Simulation summary

compound & symmetry & method & remark & result \\
\hline
orthorhombic lithium oxide & Pnma, no. 62 & GGA-PBEsol & - & E − E(Fm$\bar{3}$m) 78.39 meV/atom \\
hexagonal Cu$_{3}$Al intermetallic & P6$_{3}$/mmc, no. 194 & HSE & doubtful: it includes the strain energy of another functional's geometry & E − E(Fm$\bar{3}$m) -5.03 meV/atom \\
Sr2AuSb & Amm2 & r²SCAN+D3(BJ) & doubtful: it includes the strain energy of another functional's geometry & E − E(Fm$\bar{3}$m) 50.31 meV/atom \\
rhombohedral Sr$_{2}$AuAs (strontium gold arsenide) & R3m, no. 160 & DFT-LDA & - & E − E(Fm$\bar{3}$m) 159.1 meV/atom; G$_{VRH}$ 16.39 GPa; Hill-averaged Young's modulus 43.40 GPa; Poisson's ratio (Hill) 0.324; longitudinal sound velocity v$_{l}$ (polycrystalline) 3.182 km s⁻¹; polycrystalline transverse sound velocity 1.623 km s⁻¹ \\
Ba2AuAs & R3m & PBEsol+SOC & doubtful: it includes the strain energy of another functional's geometry & E − E(Fm$\bar{3}$m) 113.4 meV/atom \\
hexagonal Ni$_{2}$GaAl intermetallic & P6$_{3}$/mmc, no. 194 & PET-OMat-S (machine-learned potential) & - & E − E(Fm$\bar{3}$m) 47.77 meV/atom \\
tetragonal magnesium germanide & P4/nmm, no. 129 & LDA (VWN) & doubtful: it includes the strain energy of another functional's geometry & E − E(Fm$\bar{3}$m) 84.76 meV/atom \\
rhombohedral SrHfF$_{6}$ (strontium hafnium fluoride) & R$\bar{3}$m, no. 166 & r²SCAN+D3(BJ)-ATM & - & E − E(Fm$\bar{3}$m) 15.71 meV/atom \\